ωB97M-V/SMD//B3LYP-D4 with no outer waters gives the reaction of [Si(OH)4] with C6H6O2 in water to give [Si(C6H5O2)(OH)3] and H2O (ligand, in any protonation state: catecholate) (remark: not checked against measurements, and ωB97M-V/SMD's mean absolute error on binding constants is 8.1 log units) a base-10 logarithm of the equilibrium constant at 25 °C of -3.0 and a ΔrG° at 25 °C of 17.3 kJ/mol. PBE0-D3(BJ)/SMD//B3LYP-D4 with 12 explicit outer waters gives the formation of [WO2(C9H6NO)(OH)(H2O)] from [WO2(OH)2(H2O)2] and C9H7NO in aqueous solution with release of 2 H2O (ligand, in any protonation state: 8-hydroxyquinolinate) (remark: not checked against measurements, and ωB97M-V/SMD's mean absolute error on binding constants is 1.8 log units) a base-10 logarithm of the equilibrium constant at 25 °C of 9.7.